Calculated properties

Task: estimate the r²SCAN result for MoNbH4 (P4/mmm).
Answer: volumetric mass density 7.18 g/cm3, decomposition energy (negative if stable) 21 meV/atom, cohesive energy per atom 3.68 eV atom⁻¹ and N(EF) 0.28 per eV per atom